DFT results

Q: What does r2SCAN+rVV10 give for the band of the Si-O stretch of OH bonded to Si (mixed with the bend of OH bonded to Si; motion of the slab's own bonds; the lower in wavenumber of 2 such; one mode per cell) at the reacting site before the step O-HfCl3* + Me2NNH2 → O-HfCl2(NHNMe2)* + HCl (earlier: HfCl4 binds at O-H and loses Cl as HCl) on α-cristobalite SiO2(101) with 4.9 single silanols per nm² (1.6 nm² cell) (remark: not checked against measurements)?
A: The infrared intensity (per cell, field normal to the surface) is 7.1 km/mol.